Computed values

a Si dangling bond (backed by two O and one Si) with added Cl near the interface of SiO2 on Si(111), 1.4 Å into the amorphous SiO2 from interface 1 | r²SCAN (remark: one site in one model; shallow levels aren't counted; a lower structure may be missing) | Fermi-level-independent charge state within the band gap of Si 0.00 e